| formula | space group | case | functional | remark | result |
|---|---|---|---|---|---|
| β-Ga2O3 | C2/m | Re replacing Ga (Re_Ga), charge +2, spin 1, on the Ga site with 6 O at a mean 2.00 Å, about C1 symmetry, nucleus: Ga with 4 O at 1.82 to 1.87 Å, 3.4 Å from the atom with the most spin | DD-PBE0 on HSE06 geometries | the isotropic part lacks core polarization | A_iso(⁶⁹Ga) 25.7 MHz; ⁶⁹Ga anisotropic hyperfine parameter b (A∥ = a + 2b) 1.86 MHz |
| amorphous In-Ga-O with In:Ga = 2:1 | - | O atom (bonded to 4 In; 3.21 Å from the defect) at interstitial H (charge -1; as a hydroxyl; nearest metals In at 2.4 Å, In at 2.5 Å, In at 2.5 Å, In at 2.9 Å and Ga at 3.2 Å) | r2SCAN meta-GGA | not checked against measurements; a learned potential made the glass; it may ionize in a larger cell; metals trap two of the electrons, and in HSE06 such forms are almost never as stable as charge +1; includes a lasting rearrangement of the glass; without the cell's charged background, about 0.2 eV higher per unit of positive charge; with the core hole its sign may differ | initial-state O 1s core-level shift (CLS) from the mean O binding energy in the defect-free film -0.03 eV; initial-state O 1s core-level binding energy shift relative to the same atom in the defect-free structure -0.08 eV |
| ZnGaInO4 | P2/m | defect pair of N replacing O and W replacing In (N_O–W_In), Ga and Zn ordered in rows, charge +1, spin 1/2, on the In site with 6 O at a mean 2.19 Å and the O site with 1 Ga and 3 In at a mean 2.15 Å, about Cs symmetry, nucleus: O with 1 W at 2.02 Å, 1 Zn at 2.04 Å and 2 In at 2.22 to 2.23 Å, 2.02 Å from the atom with the most spin, mean of 2 alike | HSE06 hybrid DFT | sensitive to the k-mesh | oxygen-17 hyperfine interaction tensor eigenvalue closest to zero 0.90 MHz; intermediate-magnitude principal value of the ¹⁷O hyperfine tensor 2.13 MHz; largest-magnitude principal value of the ¹⁷O hyperfine tensor -11.2 MHz; core contribution to the ¹⁷O Fermi contact term 1.15 MHz |
| Ru-site Ti at the commensurate RuAl(110)/TiN(111) heterointerface, N-terminated on the TiN side | - | solute coverage 1 atom per 1.64 nm², 13:21 coincidence cell, 11.3° rotation, TiN strained 1.7% and -1.2% | r2SCAN meta-GGA | not checked against measurements; an idealized interface, with no sites tried inside the TiN | E_seg at the most stable segregation site, relative to a substitutional site in bulk RuAl (negative if bound) -2.50 eV |
| hexagonal La2O3 | P-3m1 | C on O's site, net spin 1 μB at charge +5 and 0 μB at charge +4, in a metastable form at charge +5 | HISS | it has rearranged away from the named sites; one charge is never the lowest (negative U); an unsure charge correction; such values missed their lab check | vertical transition energy for radiative electron capture, initial charge state +5 3.07 eV |
| quartz (SiO2) | P3221 | defect pair of P replacing Si and a Si vacancy (P_Si–V_Si), lowest-energy configuration for each charge state | r2SCAN meta-GGA | depends on the cell's size; not checked against measurements | relaxation volume ΔV_rel of the +1 charge state, Fermi energy at the valence band edge -9.9 Å3; relaxation volume in charge state +1 with the Fermi level at the conduction band minimum 5.0 Å3 |
| AlMeCl2 adsorbed on Si(111), with one H on each top Si atom | - | molecularly adsorbed at 0.87 per nm² | r2SCAN+rVV10 | - | shortest Al_ads–H_surf bond distance 1.91 Å; largest change in aluminum-chlorine bond length on adsorption 0.025 Å; largest change in aluminum-carbon bond length on adsorption 0.007 Å; largest change in carbon-hydrogen bond length on adsorption 0.002 Å |
| zinc-blende ZnS | F-43m | P on S's site, charge -1, Td symmetry, local vibrational mode: the highest of 2, 3-fold degenerate | HSE06 at r2SCAN's lattice | - | ω_harm (64-site cell, 1 k-point) 397 1/cm |
| diffusion of the pair of substitutional C and a vacancy on Si sites along the (112)[1-10] symmetric tilt grain boundary in C11b WSi2 | - | - | DFT (PBEsol) | not checked against measurements | [1-10] migration barrier 3.81 eV; [11-1] migration barrier 2.71 eV; lowest-direction migration energy relative to bulk 0.79 eV; migration barrier in the easiest direction minus the bulk's, plus the segregation energy -2.90 eV |
| AlCo | Pm-3m | biaxial tension, εxx = εyy, σzz = 0, z ⊥ (111) | RPBE | - | average biaxial true stress at 24% equibiaxial strain 29.6 GPa |
| conversion of MoO2Cl2(g) and 5/2 SiH4(g) into MoSi2(s), 1/2 SiCl4(g), 3 H2(g) and 2 H2O(g) | - | - | CCSD(T) with measured sublimation enthalpies and rev-vdW-DF2's formation energy of the solid | - | enthalpy of reaction at 298 K -4.26 eV |
| cubic diamond (C) | - | S-vacancy complex (S_C–V_C), charge -1, spin 1/2, about D3d symmetry, nucleus: S with 6 C at 1.97 Å, part of the defect and with the most spin | HSE06 hybrid DFT | - | e²Qq/h of ³³S -13.4 MHz; asymmetry parameter of the electric-field-gradient (EFG) tensor 0.00; Voronoi spin population of the atom 0.165 electrons; s-orbital spin population in the atom's PAW sphere 0.192 electrons; net p-electron spin within the atom's projector augmented-wave sphere -0.010 electrons; d-orbital spin population in the atom's PAW sphere 0.007 electrons |
| interstitial O near the interface of HfO2 on Si(001) | - | 0.5 Å into the amorphous HfO2 from interface 1, the upper (001) face of Si against HfO2, bonded to 1 Hf + 2 Si at charge 0, bonded to 1 Hf + 1 Si at charge -2 | HSE06 hybrid DFT | one site in one model; the defect moves or rebonds away from this site | net spin magnetic moment in charge state 0 0.00 μ_B; shortest bond length of the O atom, to Si, charge state 0 1.684 Å; atomic charge of O in the intrinsic atomic orbital basis, charge state 0 -0.89 e |
| hydroxylated α-Al2O3(0001) surface with 15.3 bridging OH groups per nm² | - | band of the antisymmetric Al-O stretch of O bonded to two Al and Hf (mixed with the skeletal bend at Al bonded to six O; antisymmetric Al-O stretch of OH bonded to two Al; one mode per cell) at the reacting site after the step O-H* + Hf(OMe)4 → O-Hf(OMe)3* + MeOH, slab model with a cell area of 1.4 nm² | rev-vdW-DF2 | the product may have lower forms | average length of the stretching bonds 1.844 Å |
| 4H-SiC(0001) with one Si–OH bond at every outermost Si atom | - | band of the Si-O stretch of OH bonded to Si (the lower in wavenumber of 2 such; 8 modes per cell) at the reacting site before the step O-H* + MoO2Cl2 → O-MoO2Cl* + HCl, slab model with a cell area of 1.0 nm² | DFT (PBEsol) | not checked against measurements; an idealized termination; rough, from few k-points | in-plane IR intensity per cell (x + y) 180 km/mol |
| gas-phase reaction CoCp2 + Si(OCH3)(OSiH3)3 → Co(CH3O)Cp + Si(OSiH3)3(cyclo[CHCHCHCHCH]) | - | second reactant: a molecular model of a methoxy group; surface modeled: silica | ωB97X-D3(BJ) | - | Co–C bond distance (reacting bond, first reactant) 2.08 Å; MBO of the reacting Co–C bond in reactant 1 2.18; Hirshfeld charge q_Co in reactant 1 0.12 e; second reactant's reacting Si–O bond length 1.62 Å; Si–O Mayer bond order in the second reactant (reacting bond) 1.24; Hirshfeld atomic charge of Si at the reaction center in reactant 2 0.6 e |